First-principles data

We ran DFT (r2SCAN) on hexagonal Mg4RuIrGe2 (No. 187) and found that its electrons per atom (filled shells, Ru 4d) is 7.9, its band centre from the Fermi level (filled shells, Ru 4d) is -1.93 eV, its electrons per atom (filled shells, Ir 5d) is 8.4, its band centre from the Fermi level (filled shells, Ir 5d) is -2.90 eV, its electrons per atom (filled shells, Ge 4s) is 1.5 and its band centre from the Fermi level (filled shells, Ge 4s) is -9.16 eV.
We ran r²SCAN+rVV10 on trigonal LiGaZrCl6 (No. 163) and found that its electrons per atom (filled shells, Ga 4s) is 1.9, its band centre from the valence band top (filled shells, Ga 4s) is -2.63 eV, its electrons per atom (filled shells, Ga 4p) is 0.8, its electrons per atom (filled shells, Zr 4d) is 2.4, its electrons per atom (filled shells, Cl 3p) is 5.4 and its band centre from the valence band top (filled shells, Cl 3p) is -2.90 eV.
When HfZr3Fe4 (P4/mmm) is calculated with DFT (r2SCAN), the electrons per atom (filled shells, Hf 5d) is 3.1, the band centre from the Fermi level (filled shells, Hf 5d) is -2.19 eV, the electrons per atom (filled shells, Zr 4d) is 3.2, the band centre from the Fermi level (filled shells, Zr 4d) is -2.12 eV, the electrons per atom (filled shells, Fe 3d) is 6.9 and the band centre from the Fermi level (filled shells, Fe 3d) is -1.53 eV.
When orthorhombic CsPd2Bi (No. 59) is calculated with r²SCAN+rVV10, the electrons per atom (filled shells, Cs 5p) is 6.0, the band centre from the Fermi level (filled shells, Cs 5p) is -9.58 eV, the electrons per atom (filled shells, Pd 4d) is 9.5, the band centre from the Fermi level (filled shells, Pd 4d) is -2.57 eV, the electrons per atom (filled shells, Bi 6s) is 1.7 and the band centre from the Fermi level (filled shells, Bi 6s) is -11.37 eV.
When tetragonal BiCuOS (No. 129) is calculated with DFT (r2SCAN), the electrons per atom (filled shells, O 2p) is 4.9, the band centre from the valence band top (filled shells, O 2p) is -4.78 eV, the electrons per atom (filled shells, S 3p) is 5.0 and the band centre from the valence band top (filled shells, S 3p) is -3.73 eV.
When monoclinic C6H16CdN2O11 (No. 15) is calculated with r²SCAN+rVV10, the electrons per atom (filled shells, N 2p) is 3.6, the band centre from the valence band top (filled shells, N 2p) is -4.89 eV, the electrons per atom (filled shells, H 1s) is 0.4, the band centre from the valence band top (filled shells, H 1s) is -6.26 eV, the electrons per atom (filled shells, Cd 4d) is 10 and the band centre from the valence band top (filled shells, Cd 4d) is -5.73 eV.
When tetragonal Y2NiGa12 (No. 125) is calculated with DFT (r2SCAN), the electrons per atom (filled shells, Ga 4p) is 2.1 and the band centre from the Fermi level (filled shells, Ga 4p) is -4.00 eV.
We ran r²SCAN+rVV10 on triclinic CdSb6S8I4 (No. 2) and found that its electrons per atom (filled shells, Cd 4d) is 10, its band centre from the valence band top (filled shells, Cd 4d) is -7.93 eV, its electrons per atom (filled shells, Sb 5s) is 1.9, its band centre from the valence band top (filled shells, Sb 5s) is -8.04 eV, its electrons per atom (filled shells, Sb 5p) is 2.4 and its electrons per atom (filled shells, S 3p) is 4.6.
When Ba2YAg5Se6 (C2/m) is calculated with r²SCAN+rVV10, the electrons per atom (filled shells, Ag 4d) is 9.8, the band centre from the valence band top (filled shells, Ag 4d) is -3.84 eV, the electrons per atom (filled shells, Ba 5p) is 6.0, the band centre from the valence band top (filled shells, Ba 5p) is -13.03 eV, the electrons per atom (filled shells, Y 4d) is 1.8 and the electrons per atom (filled shells, Se 4p) is 5.0.
When VIrSi (P-6m2) is calculated with DFT (r2SCAN), the electrons per atom (filled shells, V 3d) is 3.9, the band centre from the Fermi level (filled shells, V 3d) is -1.89 eV, the electrons per atom (filled shells, Ir 5d) is 8.0, the band centre from the Fermi level (filled shells, Ir 5d) is -3.72 eV, the electrons per atom (filled shells, Si 3p) is 2.9 and the band centre from the Fermi level (filled shells, Si 3p) is -4.54 eV.
When triclinic C8H8N8O7 (No. 2) is calculated with r²SCAN+rVV10, the electrons per atom (filled shells, C 2p) is 2.5, the band centre from the valence band top (filled shells, C 2p) is -5.22 eV, the electrons per atom (filled shells, H 1s) is 0.6, the band centre from the valence band top (filled shells, H 1s) is -6.37 eV, the electrons per atom (filled shells, O 2p) is 4.4 and the band centre from the valence band top (filled shells, O 2p) is -3.35 eV.
We ran DFT (r2SCAN) on monoclinic ZrSnGe2O7 (No. 5) and found that its electrons per atom (filled shells, Zr 4d) is 1.7, its band centre from the valence band top (filled shells, Zr 4d) is -4.54 eV, its electrons per atom (filled shells, Sn 5s) is 1.8, its band centre from the valence band top (filled shells, Sn 5s) is -3.43 eV, its electrons per atom (filled shells, Sn 5p) is 0.9 and its band centre from the valence band top (filled shells, Sn 5p) is -4.04 eV.
We ran r²SCAN+rVV10 on monoclinic Na2SrP2S6·8H2O (No. 15) and found that its electrons per atom (filled shells, S 3p) is 4.6 and its band centre from the valence band top (filled shells, S 3p) is -1.57 eV.
We ran r²SCAN+rVV10 on Ta2PdSe2S4 (C2/m) and found that its electrons per atom (filled shells, Pd 4d) is 8.9, its band centre from the Fermi level (filled shells, Pd 4d) is -3.35 eV, its electrons per atom (filled shells, Ta 5d) is 3.6, its electrons per atom (filled shells, Se 4p) is 4.3, its band centre from the Fermi level (filled shells, Se 4p) is -3.24 eV and its electrons per atom (filled shells, S 3p) is 4.4.
We ran DFT (r2SCAN) on hexagonal HfFeSn (No. 189) and found that its electrons per atom (filled shells, Hf 5d) is 3.2, its band centre from the Fermi level (filled shells, Hf 5d) is -2.28 eV, its electrons per atom (filled shells, Fe 3d) is 6.9, its band centre from the Fermi level (filled shells, Fe 3d) is -1.90 eV, its electrons per atom (filled shells, Sn 5s) is 1.3 and its band centre from the Fermi level (filled shells, Sn 5s) is -8.32 eV.
When CuMnInSe3 (Cm) is calculated with r²SCAN+rVV10, the electrons per atom (filled shells, In 5p) is 1.6, the electrons per atom (filled shells, Se 4p) is 4.8 and the band centre from the valence band top (filled shells, Se 4p) is -3.52 eV.
We ran r²SCAN+rVV10 on monoclinic K3Tl2NpS6 (No. 12) and found that its electrons per atom (filled shells, Np 5f) is 3.9, its band centre from the Fermi level (filled shells, Np 5f) is -1.38 eV, its electrons per atom (filled shells, S 3p) is 4.7 and its band centre from the Fermi level (filled shells, S 3p) is -2.57 eV.
We ran DFT (r2SCAN) on orthorhombic KBa2PaO5 (No. 71) and found that its electrons per atom (filled shells, Pa 5f) is 1.6, its band centre from the valence band top (filled shells, Pa 5f) is -1.50 eV, its electrons per atom (filled shells, O 2p) is 5.0 and its band centre from the valence band top (filled shells, O 2p) is -1.61 eV.
We ran r²SCAN+rVV10 on Bi4GeS7 (P-3m1) and found that its electrons per atom (filled shells, S 3p) is 4.6 and its band centre from the valence band top (filled shells, S 3p) is -2.56 eV.
We ran DFT (r2SCAN) on orthorhombic Y2AuGe3 (No. 69) and found that its electrons per atom (filled shells, Ge 4p) is 3.0 and its band centre from the Fermi level (filled shells, Ge 4p) is -4.03 eV.
We ran r²SCAN+rVV10 on monoclinic C8H16N2O2 (No. 14) and found that its electrons per atom (filled shells, C 2p) is 2.8, its band centre from the valence band top (filled shells, C 2p) is -4.56 eV, its electrons per atom (filled shells, H 1s) is 0.6, its band centre from the valence band top (filled shells, H 1s) is -4.83 eV, its electrons per atom (filled shells, O 2p) is 4.7 and its band centre from the valence band top (filled shells, O 2p) is -3.15 eV.
When monoclinic Sc2Ti4Si3N3 (No. 15) is calculated with DFT (r2SCAN), the electrons per atom (filled shells, N 2p) is 4.1 and the band centre from the Fermi level (filled shells, N 2p) is -5.22 eV.
When diopside-type CaMgGe2O6 is calculated with DFT (r2SCAN), the electrons per atom (filled shells, Ge 4s) is 0.5, the band centre from the valence band top (filled shells, Ge 4s) is -7.06 eV, the electrons per atom (filled shells, Ge 4p) is 1.0, the band centre from the valence band top (filled shells, Ge 4p) is -3.95 eV, the electrons per atom (filled shells, O 2p) is 5.2 and the band centre from the valence band top (filled shells, O 2p) is -2.19 eV.
We ran r²SCAN+U+rVV10 on Tl2VHCl6 (P21/c) and found that its electrons per atom (filled shells, Tl 6s) is 2.0, its band centre from the valence band top (filled shells, Tl 6s) is -3.24 eV, its electrons per atom (filled shells, Tl 6p) is 0.7, its electrons per atom (filled shells, V 3d) is 3.4, its band centre from the valence band top (filled shells, V 3d) is -1.88 eV and its electrons per atom (filled shells, H 1s) is 0.5.
We ran DFT (r2SCAN) on Ti4VSi3 (I4/mcm) and found that its electrons per atom (filled shells, Ti 3d) is 3.0, its band centre from the Fermi level (filled shells, Ti 3d) is -1.61 eV, its electrons per atom (filled shells, V 3d) is 4.0, its band centre from the Fermi level (filled shells, V 3d) is -1.60 eV, its electrons per atom (filled shells, Si 3p) is 3.2 and its band centre from the Fermi level (filled shells, Si 3p) is -3.18 eV.
When orthorhombic Y2Pd5Au (No. 55) is calculated with DFT (r2SCAN), the electrons per atom (filled shells, Y 4d) is 2.0, the band centre from the Fermi level (filled shells, Y 4d) is -3.05 eV, the electrons per atom (filled shells, Pd 4d) is 9.3, the band centre from the Fermi level (filled shells, Pd 4d) is -2.85 eV, the electrons per atom (filled shells, Au 5d) is 9.6 and the band centre from the Fermi level (filled shells, Au 5d) is -4.82 eV.
We ran DFT (r2SCAN) on ZrPdGa2 (P4/mmm) and found that its electrons per atom (filled shells, Ga 4p) is 2.1 and its band centre from the Fermi level (filled shells, Ga 4p) is -3.30 eV.
We ran DFT (r2SCAN) on hexagonal Li6WAs4 (No. 186) and found that its electrons per atom (filled shells, W 5d) is 5.0, its band centre from the valence band top (filled shells, W 5d) is -2.73 eV, its electrons per atom (filled shells, As 4s) is 1.7, its band centre from the valence band top (filled shells, As 4s) is -10.15 eV, its electrons per atom (filled shells, As 4p) is 4.2 and its band centre from the valence band top (filled shells, As 4p) is -2.02 eV.
When Sc6Ag5Bi (Immm) is calculated with DFT (r2SCAN), the electrons per atom (filled shells, Bi 6p) is 4.0 and the band centre from the Fermi level (filled shells, Bi 6p) is -3.54 eV.
When trigonal CaZrWO6 (No. 163) is calculated with DFT (r2SCAN), the electrons per atom (filled shells, Zr 4d) is 1.7, the band centre from the valence band top (filled shells, Zr 4d) is -2.89 eV, the electrons per atom (filled shells, W 5d) is 3.0, the band centre from the valence band top (filled shells, W 5d) is -3.97 eV, the electrons per atom (filled shells, O 2p) is 4.9 and the band centre from the valence band top (filled shells, O 2p) is -1.87 eV.
When C9H12N2O6 (P1) is calculated with r²SCAN+rVV10, the electrons per atom (filled shells, C 2p) is 2.4, the band centre from the valence band top (filled shells, C 2p) is -5.71 eV, the electrons per atom (filled shells, H 1s) is 0.6, the band centre from the valence band top (filled shells, H 1s) is -6.13 eV, the electrons per atom (filled shells, O 2p) is 4.7 and the band centre from the valence band top (filled shells, O 2p) is -3.79 eV.
When CaMoNiP2 (I-4m2) is calculated with DFT (r2SCAN), the electrons per atom (filled shells, Mo 4d) is 5.7, the band centre from the Fermi level (filled shells, Mo 4d) is -2.95 eV, the electrons per atom (filled shells, Ni 3d) is 8.9, the band centre from the Fermi level (filled shells, Ni 3d) is -2.31 eV, the electrons per atom (filled shells, P 3p) is 3.9 and the band centre from the Fermi level (filled shells, P 3p) is -4.33 eV.